- Co2CuGe2 (Pmma): r²SCAN smallest commensurate supercell area on InP(001) with strain ≤ 2% 227 Å², misfit strain for the best simple lattice match to InP(001) 9.0 %